Formula, Space group, System, Method, Remark, Result
NiIrY2(010), "Amm2, #38", 3.9 Å film, PET-OMat-S (machine-learned potential), -, surface energy 1.1 J/m^2
Ni6In2SnSb, P-6m2, "Co substituting for Ni (next to 2 In, 6 Ni and 3 Sb), 1 in 24", mBEEF, doubtful: it includes the strain energy of another functional's geometry, ΔE_sub 0.5 eV
ZrB12(001), "Fm-3m, #225", 3.7 Å film, DFT-LDA, -, work function 6.1 eV
AuSr2N(11-20), "R3m, #160", 7.6 Å film, r2SCAN meta-GGA, -, ⟨dNN⟩ 2.493 Å; separation of the film's two opposite outermost atomic planes 5.943 Å; minimum distance between any two atoms 2.347 Å
Pd2TeSe2S(100), "P2_1, #4", 6.1 Å film, r2SCAN meta-GGA, -, E_vac − E_VBM 5.1 eV
Ni2FeAlC, "P4/mmm, #123", -, DFT (PBEsol), -, C13 103.6 GPa; C33 414.3 GPa; C44 75.69 GPa; maximum spin magnetic moment on a single atom 0.744 μB; νH 0.305; isotropic aggregate VP 7.096 km s⁻¹
Ca5MgTeS5, Cm, -, PBE0, doubtful: it includes the strain energy of another functional's geometry, formation energy referenced to the C2/m phases of Ca5MgS6 and Ca5MgTe6 38.75 meV per atom
SrCuO2, Cmcm, "W substituting for Cu, 25% W", r2SCAN+SOC, -, electronic density of states near the Fermi level (within about 0.4 eV) 0.189 states/eV per atom
Zn3CrZr4, "P4/mmm, #123", -, HISS, -, theoretical bandgap energy 0.0 eV
BiSb7O12, "P1, #1", -, r2SCAN meta-GGA, doubtful: it includes the strain energy of another functional's geometry, ΔEf -1.4 eV atom⁻¹
In2Pt8P, "Cmmm, #65", "Pb-for-In substitution, 1 in 6", optB88-vdW, doubtful: it includes the strain energy of another functional's geometry, ΔE_sub 1.5 eV
LiTcF6, Fm-3m, "neutral H interstitial, 32-atom cell, from the pure elements", SevenNet-l3i5 (machine-learned potential), -, energy of formation 2.1 eV
Ru6TaHf5, "Immm, #71", "neutral antisite Hf on the Ru sublattice (next to 6 Hf, 6 Ru and 2 Ta), 24-atom cell, from the pure elements", r2SCAN meta-GGA, -, energy of formation 2.6 eV
MgCN2(010), "Pnma, #62", 8.1 Å film, HISS, -, theoretical smallest direct gap 5.194 eV
PtSnTa2Se8, P3m1, -, rev-vdW-DF2, -, electronic density of states near the Fermi level (within about 0.4 eV) 0.348 states/eV per atom
BiBaO3, "R3, #146", "Sn-for-Bi substitution (site 2 of 2), 1 in 8", HSE06 hybrid DFT, -, ΔE_sub -2.0 eV